First-principles data

| Crystal | Space group | Functional | Formation energy [eV per atom] |
|---|---|---|---|
| intermetallic VCu | Pm-3m | PBEsol | 0.30 |
| intermetallic Zr3Ni2Ga | P4/mmm | BEEF-vdW | -0.42 |